First-principles data

Ru (space group P6_3/mmc, hexagonal), ordered alloy formed by replacing 1 out of every 16 Ru atoms with Ge, neutral Ru15Ge supercell, space group P-6m2, uniaxial tension along [0001], all other stress components relaxed; DFT-r2SCAN (remark: run without spin, though a magnetic state lies lower at the highest stress); distance between the Ru-Ge neighbours that the load stretches most (at 10% tensile strain): 2.926 Å; distance between the Ru-Ge neighbours that the load stretches most (at 11.2% tensile strain): 2.966 Å; distance between the Ru-Ge neighbours that the load stretches most (at 12.5% tensile strain): 3.017 Å; distance between the Ru-Ge neighbours that the load stretches most (at 15% tensile strain): 3.110 Å